Hf0.5Zr0.5O2/SiO2 on a (001)-oriented silicon substrate, Hf atom (bonded to 1 H at 2.00 Å and 6 O at 2.06 to 2.28 Å; bonded to the added H; 4.8 Å into the amorphous Hf0.5Zr0.5O2 from the SiO2/Hf0.5Zr0.5O2 interface nearest the channel's upper face) at interstitial H (charge -1; 4.4 Å into the amorphous Hf0.5Zr0.5O2 from the SiO2/Hf0.5Zr0.5O2 interface nearest the channel's lower face) in a stack | PBEsol ΔSCF on HSE06 geometries (remark: atoms' shifts narrowly missed their lab check; one small model of the interface; includes a wider rearrangement of the stack; a final state kept from drawing electrons into an empty level; the frozen core made Hf's shifts 21% too large in test molecules) | final-state (screening) part of the Hf 4f shift (relative to the mean line inside the amorphous Hf0.5Zr0.5O2 without the defect) -0.08 eV